DFT results

rhombohedral BiSc3(BO3)4 (space group R3, rhombohedral)
functional: G0W0@r2SCAN (with r2SCAN's spin-orbit coupling added)
theoretical minimum direct band gap (G0W0+SOC): 5.44 eV
theoretical difference between the direct and fundamental band gaps (G0W0+SOC): 0.06 eV

TlSe-type thallium monosulfide
functional: G0W0@r2SCAN (with r2SCAN's spin-orbit coupling added)
theoretical minimum direct band gap (G0W0+SOC): 1.58 eV
theoretical difference between the direct and fundamental band gaps (G0W0+SOC): 0.25 eV

tetragonal MgCdSn2P4 (space group I-4, tetragonal)
functional: G0W0@r2SCAN (with r2SCAN's spin-orbit coupling added)
theoretical minimum direct band gap (G0W0+SOC): 1.72 eV
theoretical difference between the direct and fundamental band gaps (G0W0+SOC): 0.00 eV

cubic Sr4Se3S (space group Pm-3m, cubic)
functional: G0W0@r2SCAN (with r2SCAN's spin-orbit coupling added)
theoretical minimum direct band gap (G0W0+SOC): 3.99 eV
theoretical difference between the direct and fundamental band gaps (G0W0+SOC): 0.00 eV

rhombohedral CaBi2Se4 (space group R-3m, rhombohedral)
functional: G0W0@r2SCAN (with r2SCAN's spin-orbit coupling added)
theoretical minimum direct band gap (G0W0+SOC): 1.00 eV
theoretical difference between the direct and fundamental band gaps (G0W0+SOC): 0.00 eV

rhombohedral SrZr(BO3)2 (space group R-3, rhombohedral)
functional: G0W0@r2SCAN (with r2SCAN's spin-orbit coupling added)
theoretical minimum direct band gap (G0W0+SOC): 7.70 eV
theoretical difference between the direct and fundamental band gaps (G0W0+SOC): 0.00 eV

tetragonal Ga2GeSe (space group I-42d, tetragonal)
functional: G0W0@r2SCAN (with r2SCAN's spin-orbit coupling added)
theoretical minimum direct band gap (G0W0+SOC): 1.05 eV
theoretical difference between the direct and fundamental band gaps (G0W0+SOC): 0.00 eV

Ga4SnSe7 (space group Pc)
functional: G0W0@r2SCAN (with r2SCAN's spin-orbit coupling added)
theoretical minimum direct band gap (G0W0+SOC): 2.99 eV
theoretical difference between the direct and fundamental band gaps (G0W0+SOC): 0.02 eV

orthorhombic lutetium(III) selenide (space group Fddd, orthorhombic)
functional: G0W0@r2SCAN (with r2SCAN's spin-orbit coupling added)
theoretical minimum direct band gap (G0W0+SOC): 2.52 eV
theoretical difference between the direct and fundamental band gaps (G0W0+SOC): 0.00 eV

monoclinic Al2Sn2O7 (space group C2/c, monoclinic)
functional: G0W0@r2SCAN (with r2SCAN's spin-orbit coupling added)
theoretical minimum direct band gap (G0W0+SOC): 4.98 eV
theoretical difference between the direct and fundamental band gaps (G0W0+SOC): 0.00 eV

BaSrLaBiO6 (space group P-1)
functional: G0W0@r2SCAN (with r2SCAN's spin-orbit coupling added)
theoretical minimum direct band gap (G0W0+SOC): 4.23 eV
theoretical difference between the direct and fundamental band gaps (G0W0+SOC): 0.27 eV

tetragonal CsLiZnSe2 (space group I-4m2, tetragonal)
functional: G0W0@r2SCAN (with r2SCAN's spin-orbit coupling added)
theoretical minimum direct band gap (G0W0+SOC): 3.52 eV
theoretical difference between the direct and fundamental band gaps (G0W0+SOC): 0.00 eV

tetragonal Cd4TeSe3 (space group I-42m, tetragonal)
functional: G0W0@r2SCAN (with r2SCAN's spin-orbit coupling added)
theoretical minimum direct band gap (G0W0+SOC): 1.50 eV
theoretical difference between the direct and fundamental band gaps (G0W0+SOC): 0.00 eV

rhombohedral SrCa2(PO4)2 (space group R-3, rhombohedral)
functional: G0W0@r2SCAN (with r2SCAN's spin-orbit coupling added)
theoretical minimum direct band gap (G0W0+SOC): 9.22 eV
theoretical difference between the direct and fundamental band gaps (G0W0+SOC): 0.35 eV

orthorhombic MgGa2SnN4 (space group Pmn21, orthorhombic)
functional: G0W0@r2SCAN (with r2SCAN's spin-orbit coupling added)
theoretical minimum direct band gap (G0W0+SOC): 2.87 eV
theoretical difference between the direct and fundamental band gaps (G0W0+SOC): 0.00 eV

Ca5(AsO4)3F (space group P63/m)
functional: G0W0@r2SCAN (with r2SCAN's spin-orbit coupling added)
theoretical minimum direct band gap (G0W0+SOC): 7.52 eV
theoretical difference between the direct and fundamental band gaps (G0W0+SOC): 0.05 eV

tetragonal barium bismuth niobate (space group I4/mmm, tetragonal)
functional: G0W0@r2SCAN (with r2SCAN's spin-orbit coupling added)
theoretical minimum direct band gap (G0W0+SOC): 3.27 eV
theoretical difference between the direct and fundamental band gaps (G0W0+SOC): 0.34 eV

monoclinic Cd2ZnTe3 (space group Cc, monoclinic)
functional: G0W0@r2SCAN (with r2SCAN's spin-orbit coupling added)
theoretical minimum direct band gap (G0W0+SOC): 1.74 eV
theoretical difference between the direct and fundamental band gaps (G0W0+SOC): 0.00 eV

monoclinic Mg2SbN3 (space group C2/m, monoclinic)
functional: G0W0@r2SCAN (with r2SCAN's spin-orbit coupling added)
theoretical minimum direct band gap (G0W0+SOC): 3.79 eV
theoretical difference between the direct and fundamental band gaps (G0W0+SOC): 0.06 eV

Al(NO3)3·6H2O (space group C2/c)
functional: G0W0@r2SCAN
theoretical minimum direct band gap (G0W0+SOC): 8.42 eV
theoretical difference between the direct and fundamental band gaps (G0W0+SOC): 0.00 eV

monoclinic Mg2GaSbN4 (space group Pc, monoclinic)
functional: G0W0@r2SCAN (with r2SCAN's spin-orbit coupling added)
theoretical minimum direct band gap (G0W0+SOC): 3.26 eV
theoretical difference between the direct and fundamental band gaps (G0W0+SOC): 0.00 eV

monoclinic Mg2HgSe3 (space group Cc, monoclinic)
functional: G0W0@r2SCAN (with r2SCAN's spin-orbit coupling added)
theoretical minimum direct band gap (G0W0+SOC): 2.60 eV
theoretical difference between the direct and fundamental band gaps (G0W0+SOC): 0.00 eV

MgCd2S3 (space group Cmc21)
functional: G0W0@r2SCAN (with r2SCAN's spin-orbit coupling added)
theoretical minimum direct band gap (G0W0+SOC): 3.38 eV
theoretical difference between the direct and fundamental band gaps (G0W0+SOC): 0.00 eV

rhombohedral magnesium zirconate (space group R-3, rhombohedral)
functional: G0W0@r2SCAN (with r2SCAN's spin-orbit coupling added)
theoretical minimum direct band gap (G0W0+SOC): 7.02 eV
theoretical difference between the direct and fundamental band gaps (G0W0+SOC): 0.01 eV